| compound | space group | theory | result |
|---|---|---|---|
| La₂TiO₅ | Cmcm | the study of doping limits (r²SCAN, against HSE06's band edges) | n-type doping limit below the conduction-band bottom 0.76 eV |
| ScAl₂Si | P4/mmm | r²SCAN | bulk modulus 92 GPa |